Calculated properties

| crystal | theory | remark | log10 of the forward reaction rate per site in s⁻¹ at unit coverages and 200 °C | log10 of the forward reaction rate per site in s⁻¹ at unit coverages and 300 °C | log10 of the forward reaction rate per site in s⁻¹ at unit coverages and 400 °C | log10 of the backward rate constant in site⁻¹ s⁻¹ at 300 °C and unit coverages |
|---|---|---|---|---|---|---|
| surface step Mo(CH2CHCH2)* + O* → Mo* + CH2CH(CH2)O* on a Mo(110) surface | harmonic transition-state theory on r2SCAN+rVV10//rev-vdW-DF2 | the same calculation in rev-vdW-DF2 missed its lab check on barriers; only an estimate, as no saddle converged | -9.2 | -5.3 | -2.5 | 11.5 |